Simulation summary

| compound | symmetry | observed | method | result |
|---|---|---|---|---|
| Pb2Ti3O8 | C2/m | - | r²SCANh | electronic permittivity 5.16; lowest optical vibration at Γ 73 cm⁻¹; highest vibration at Γ, with the longitudinal shift 732 cm⁻¹ |
| Cu2HfIn(331) slab | Fm-3m, No. 225 | - | r²SCAN | work function 4.63 eV |
| CdSb2 | I4122, No. 98 | - | r²SCAN+rVV10 | lattice thermal conductivity along a at 300 K by the Boltzmann equation in r2SCAN 1.33 W/(m K); lattice thermal conductivity along b at 300 K by the Boltzmann equation in r2SCAN 1.33 W/(m K); lattice thermal conductivity along c at 300 K by the Boltzmann equation in r2SCAN 2.50 W/(m K); free path beyond which half of the heat is carried at 300 K by the Boltzmann equation in r2SCAN 43.8 nm; mean lattice thermal conductivity with one isotope of each element at 300 K by the Boltzmann equation in r2SCAN 1.73 W/(m K); share of the heat-carrying phonons' scattering that is by four-phonon collisions at 300 K by the Boltzmann equation in r2SCAN 15.0 % |
| CdCu2Se3SnTe | Cm, No. 8 | - | HSE | formation energy -0.45 eV per atom |
| GeInTe3 | R-3, No. 148 | - | r²SCAN+rVV10 | density 5.95 g/cm³; energy above competing phases -26 meV/atom; cohesive energy 3.11 eV/atom |
| YIn2Sn | P4/mmm | - | r²SCAN, for the best-conducting or the mean polarisation | energy of the lowest plasmon for the best-conducting or the mean polarisation 12.72 eV |
| CaCrO4 | I41/amd, No. 141 | - | r²SCAN | Debye mean of the sound speeds 3.39 km/s; highest sound speed in any direction 7.82 km/s; lowest sound speed in any direction 1.49 km/s; acoustic impedance of a polycrystal 19.6 MRayl; least lattice thermal conductivity at 300 K by Cahill's model 1.04 W/(m K) |
| chalcopyrite ZnGeP2 | I-42d | band gap = 2.2 eV | DD-r²SCANH with spin-orbit coupling | computed band gap 1.88 eV |
| Ge4ScTi(102) slab | Amm2, No. 38 | - | r²SCAN | surface energy 1.11 J/m² |
| brownmillerite-type Ca2Cr2O5 | - | - | r²SCAN+U | volume 12.2 Å³ per atom |
| ordered InAs0.75P0.25 | P-43m, No. 215 | - | r²SCAN+rVV10 | formation energy -0.35 eV per atom |
| Au6GaMg2 | P42/mnm, No. 136 | - | r²SCAN | shear modulus 21 GPa; Young's modulus 60 GPa |